Calculated properties

hydrogen-passivated silicon (001) 2×1 surface at +3.0% strain parallel to the surface, reaction GeH4(g) + H* → GeH3* + H2(g) (exchange with a surface group; the two bonds swap partners) at a surface Si atom, 2.51 nm² slab cell by rev-vdW-DF2//r2SCAN+rVV10 (remark: not checked against measurements; a lower path may exist) -> activation barrier (from the adsorbed state) 2.34 eV, transition-state energy (relative to the separated reactants) 2.12 eV, reverse barrier (from the adsorbed products) 2.45 eV, overall barrier (largest rise from any state to a later one, desorption included) 2.34 eV
clean 2×1 Si(001) with all top-layer sites occupied by antimony, reaction In (adatom) + Sb (top layer) → In (top layer) + Sb (adatom) (an adatom's exchange into the top layer), 2.36 nm² slab cell by HSE06-D3(BJ)//r2SCAN+rVV10 (remark: not checked against measurements; its electronic state is in doubt) -> activation barrier 1.30 eV, reverse barrier (from an intermediate) 0.50 eV
β-Si3N4(0001) surface terminated with 6.0 Si-H and 6.0 NH groups per nm², reaction N-H* + RuO4 → N-RuO3(OH)*, lateral cell area: 1.50 nm² by rev-vdW-DF2//r2SCAN+rVV10 (remark: r2SCAN+rVV10 missed its lab check on barriers; an electron probably moves on adsorption) -> activation barrier (from the adsorbed state) 1.72 eV
Ge(110) surface with H termination, reaction SnCl4(g) + H* → SnCl3* + HCl(g) (exchange with a surface group; the two bonds swap partners) at a surface Ge atom, 1.36 nm² slab cell by HSE06-D3(BJ)//r2SCAN+rVV10 (remark: not checked against measurements) -> activation barrier (from the adsorbed state) 1.54 eV, transition-state energy (relative to the separated reactants) 1.05 eV, reverse barrier (from the adsorbed products) 1.91 eV, overall barrier (largest rise from any state to a later one, desorption included) 1.54 eV
H-covered Si(001)-2×1, reaction SiHCl3(g) + H* → SiHCl2* + HCl(g) (exchange with a surface group; the two bonds swap partners) at a surface Ge atom next to Si, 2.36 nm² cell by ωB97M-V//r2SCAN+rVV10 (remark: not checked against measurements) -> activation barrier (from the adsorbed state) 1.97 eV, transition-state energy (relative to the separated reactants) 1.62 eV, reverse barrier (from the adsorbed products) 1.41 eV, overall barrier (largest rise from any state to a later one, desorption included) 1.97 eV
methylated amorphous SiO2 (a model of SiOCH), with 2.8 Si-CH3 and 1.4 OH per nm², reaction triazole → C2H2N3* + H* (by N-H scission, opening one of the surface's Si-O bonds; triazole = 1,2,4-triazole), 1.45 nm² cell by optB88-vdW//r2SCAN+rVV10 (remark: r2SCAN+rVV10 missed its lab check on barriers; one patch of a glass that a learned potential made; the slab may have a lower form) -> activation barrier (from the adsorbed state) 2.19 eV, transition-state energy (relative to the separated reactants) 1.09 eV
bare Mo(110), reaction Mo(NMe2)4 → Mo(NMe2)3* + NMe2* (Mo(NMe2)4 = tetrakis(dimethylamido)molybdenum), 1.12 nm² cell by optB88-vdW//r2SCAN+rVV10 (remark: r2SCAN+rVV10 missed its lab check on barriers; a higher saddle may lie on the way; other bonds change too; the adsorbed molecule has a nearly broken bond) -> activation barrier (from the adsorbed state) 0.03 eV
bare TiSi2 (C54) (001), reaction SiMe2(NMe2)2 → SiMe2(NMe2)* + NMe2* (with further changes of bonds; SiMe2(NMe2)2 = bis(dimethylamino)dimethylsilane), lateral cell area: 1.57 nm² by r2SCAN+rVV10 (remark: this method missed its lab check on barriers; a lower path may exist; other bonds change too; the slab has a lower form) -> activation barrier (from the adsorbed state) 0.47 eV, transition-state energy (relative to the separated reactants) -0.81 eV
hydroxylated (-111) surface of monoclinic HfO2, bearing 2.3 terminal and 2.3 bridging OH groups per square nanometre, reaction O-H* + Hf(MeCp)2Me(OMe) → O-Hf(MeCp)2(OMe)* + CH4 (first ligand exchange), 1.31 nm² slab cell by HSE06-D3(BJ)//r2SCAN+rVV10 (remark: r2SCAN+rVV10 missed its lab check on barriers; a higher saddle may lie on the way; other bonds change too) -> activation barrier (from the adsorbed state) 0.83 eV, transition-state energy (relative to the separated reactants) -1.02 eV, reverse barrier (from the adsorbed products) 2.21 eV, overall barrier (largest rise from any state to a later one, desorption included) 0.83 eV
clean ruthenium (0001) surface, reaction Ru(tmm)(CO)3 → Ru(tmm)(CO)2* + CO* (Ru(tmm)(CO)3 = tricarbonyl(trimethylenemethane)ruthenium), lateral cell area: 1.01 nm² by RPBE//r2SCAN+rVV10 (remark: r2SCAN+rVV10 missed its lab check on barriers; an unconfirmed saddle; the adsorbed molecule has a nearly broken bond) -> activation barrier (from the adsorbed state) -0.10 eV
clean copper (111) surface, reaction BuCN → C5H8N* + H* (by C-H scission; BuCN = pentanenitrile), lateral cell area: 0.88 nm² by rev-vdW-DF2//r2SCAN+rVV10 (remark: r2SCAN+rVV10 missed its lab check on barriers) -> activation barrier (from the adsorbed state) 1.27 eV, transition-state energy (relative to the separated reactants) 0.56 eV
Cu2O(100) model of the Cu native oxide, with 5.6 bridging OH sites per nm², reaction Si(nPr)(OMe)3 → Si(nPr)(OMe)2* + OMe* (Si(nPr)(OMe)3 = trimethoxy(propyl)silane), lateral cell area: 1.43 nm² by optB88-vdW//r2SCAN+rVV10 (remark: r2SCAN+rVV10 missed its lab check on barriers; a lower path may exist) -> activation barrier (from the adsorbed state) 1.21 eV, transition-state energy (relative to the separated reactants) 0.03 eV
clean platinum (111) surface, reaction Hf(MeCp)2Me2 → Hf(MeCp)2Me* + Me* (Hf(MeCp)2Me2 = dimethylbis(methylcyclopentadienyl)hafnium), lateral cell area: 1.07 nm² by rev-vdW-DF2//r2SCAN+rVV10 (remark: r2SCAN+rVV10 missed its lab check on barriers; a lower, reacted state exists; its electronic state is in doubt) -> activation barrier (from the adsorbed state) 0.33 eV
non-crystalline Al2O3 with 7.2 surface OH groups per square nanometer, reaction O-H* + WF6 → O-WF5* + HF, lateral cell area: 1.11 nm² by r2SCAN+rVV10 (remark: this method missed its lab check on barriers; a higher saddle may lie on the way; includes a surface proton's move; one patch of a glass that a learned potential made; other bonds change too; the slab has a lower form) -> activation barrier (from the adsorbed state) 1.24 eV
clean GaN(10-10) surface, reaction Be (adatom) + Ga (top layer) → Be (top layer) + Ga (adatom) (an adatom's exchange into the top layer), 1.32 nm² slab cell by rev-vdW-DF2//r2SCAN+rVV10 (remark: not checked against measurements) -> activation barrier 0.43 eV, reverse barrier 2.59 eV
Cl-covered Re(0001) (1.0 Cl atoms per nm² on the terrace), etch step *Re + *Cl → ReCl(g) (the Re is an adatom, and takes Cl from the terrace), lateral cell area of 1.05 nm² by r2SCAN+rVV10 (remark: not checked against measurements) -> activation barrier 0.65 eV, reverse barrier (from the adsorbed products) 0.86 eV
clean Ge(001)-(2×1) apart from the reaction site, reaction H* + Cl* → HCl(g) (recombinative desorption) at the two atoms of one dimer (Ge-H and Sn-Cl), 2.56 nm² slab cell by r2SCAN+rVV10 (remark: this method missed its lab check on barriers; the reference surface relaxed to a lower form) -> activation barrier 1.60 eV, reverse barrier (from the adsorbed products) 0.05 eV, overall barrier (largest rise from any state to a later one, desorption included) 1.79 eV
otherwise clean GaN(10-10), strained by +3.0% in its plane, reaction NH3(g) + CH3* → NH2* + CH4(g) (exchange with a surface group; the molecule's H atom bonds to the surface group's C atom, and the rest of the molecule stays on the surface) at a surface Ga atom, a neighbouring N bears H, 1.40 nm² cell by r2SCAN+rVV10 (remark: not checked against measurements) -> activation barrier (from the adsorbed state) 1.60 eV, transition-state energy (relative to the separated reactants) 0.00 eV, reverse barrier (from the adsorbed products) 0.27 eV, overall barrier (largest rise from any state to a later one, desorption included) 1.68 eV
non-crystalline Ta2O5 with 4.7 surface OH groups per square nanometer, reaction MoOF4 → MoOF3* + F*, lateral cell area: 1.27 nm² by optB88-vdW//r2SCAN+rVV10 (remark: r2SCAN+rVV10 missed its lab check on barriers; includes a surface proton's move; one patch of a glass that a learned potential made; the slab has a lower form) -> activation barrier (from the adsorbed state) 0.59 eV
4H-SiC(0001), otherwise H-terminated, reaction H2(g) + Cl* → H* + HCl(g) (exchange with a surface group; the two bonds swap partners) at a surface Si atom, neighbouring Si atom carrying H, lateral cell area 0.98 nm² by r2SCAN+rVV10 (remark: not checked against measurements) -> activation barrier (from the adsorbed state) 2.59 eV, transition-state energy (relative to the separated reactants) 2.56 eV, reverse barrier (from the adsorbed products) 1.67 eV
bare ZrO2(-111) slab of the monoclinic polymorph, reaction HfCl4 → HfCl3* + Cl* (dissociative adsorption), 1.33 nm² slab cell by rev-vdW-DF2//r2SCAN+rVV10 (remark: r2SCAN+rVV10 missed its lab check on barriers; a lower path may exist) -> activation barrier (from the adsorbed state) 0.77 eV, transition-state energy (relative to the separated reactants) -2.10 eV, reverse barrier 0.46 eV
bare TiN(100), reaction [C2H3O2]* + MoCl5 → Cl* + [C2H3O2]MoCl4* at a full inhibitor layer of acetic acid (bound by AcOH → C2H3O2* + ½ H2; 5.6 per nm²), 1.78 nm² cell by rev-vdW-DF2//r2SCAN+rVV10 (remark: not checked against measurements; from a constrained structure, not a true saddle; the adsorbed precursor is ionized, so this holds only at about one per cell) -> activation barrier (from the adsorbed state) 0.89 eV
5-coordinate surface site on α-AlF3(01-12), ligand transfer F* + GeCl4 → Cl* + GeFCl3, which hands Cl to a top Al atom (originally bonded to 5 F), lateral cell area of 1.92 nm² by HSE06-D3(BJ)//r2SCAN+rVV10 (remark: r2SCAN+rVV10 missed its lab check on barriers; a lower path may exist) -> activation barrier (from the adsorbed state) 0.50 eV, transition-state energy (relative to the separated reactants) -0.16 eV, reverse barrier (from the adsorbed products) 0.12 eV
amorphous LaAlO3 network, reaction La-O + NH3 → La-NH2 + H-O of one molecule with one La-O bond, bond with the minimum transition-state energy among those sampled by r2SCAN+rVV10 (remark: barely checked against measurements; a learned potential made the glass; probably about 0.2 eV too low, to judge by coupled cluster on molecules; the search is unsure in glasses with a metal; the attacked bond doesn't fully break) -> activation barrier (from the molecule's lowest state beside the bond) 0.44 eV
HfF4 in amorphous form, ligand transfer F* + HCl → Cl* + HF, which hands Cl to a top Hf atom (originally bonded to 6 F), lateral cell area of 1.39 nm² by HSE06-D3(BJ)//r2SCAN+rVV10 (remark: r2SCAN+rVV10 missed its lab check on barriers; one site of one small amorphous model) -> activation barrier (from the adsorbed state) 0.37 eV, transition-state energy (relative to the separated reactants) -0.12 eV, reverse barrier (from the adsorbed products) 0.25 eV, overall barrier (largest rise from any state to a later one, desorption included) 0.59 eV
Si0.75Ge0.25(001)-2×1:H, reaction H* + H* → H2(g) (recombinative desorption) at the two atoms of one dimer (Si-H and Si-H), 2.41 nm² slab cell by ωB97M-V//r2SCAN+rVV10 with a CCSD(T) cluster correction (remark: r2SCAN+rVV10 missed its lab check on barriers; one random arrangement of the alloy) -> activation barrier 2.92 eV, reverse barrier (from the adsorbed products) 0.74 eV
methylated silica glass (SiCOH) with equal numbers of methyl groups and Si atoms (simulation cell Si22C22O33H66), reaction Si-O + H2O → Si-OH + H-O of one molecule with one Si-O bond, bond with the minimum transition-state energy among those sampled by PBE0-D3(BJ) on r2SCAN+rVV10 geometries (remark: barely checked against measurements; the glass is a bond-switching model; probably about 0.2 eV too low, to judge by coupled cluster on molecules) -> activation barrier (from the molecule's lowest state beside the bond) 1.26 eV
Br-covered Co(0001) (1.2 Br atoms per nm² on the terrace), etch step *Co + *Br → CoBr(g) (the Co is an adatom, and takes Br from the terrace), lateral cell area of 0.84 nm² by r2SCAN+rVV10 (remark: not checked against measurements) -> activation barrier 0.13 eV